TiVNi in I4mm
functional: r²SCAN+rVV10
atomic volume: 13.2 Å^3/atom

orthorhombic VCu2 in #71
functional: PET-OMat-S (machine-learned potential)
atomic volume: 12.2 Å^3/atom

HfNi2Si2 in I4/mmm
functional: MACE-MPA-0 (machine-learned potential)
atomic volume: 13.6 Å^3/atom

tetragonal HfCo2Cu in #123
functional: BLYP
atomic volume: 13.6 Å^3/atom

GaAl5P5As in Cm, -2% biaxial strain in the (001) plane
functional: SCAN+rVV10
atomic volume: 20.1 Å^3/atom

tetragonal Hg3SeTe2 in #119, -2.25% [100] uniaxial strain
functional: Stillinger-Weber (force field)
atomic volume: 31.5 Å^3/atom

Ag2ZrCl6 in R-3, -1% biaxial strain in the (0001) plane
functional: rVV10
atomic volume: 24.5 Å^3/atom

Ba2AlTe4 in P21/m
functional: r2SCAN meta-GGA
atomic volume: 37.5 Å^3/atom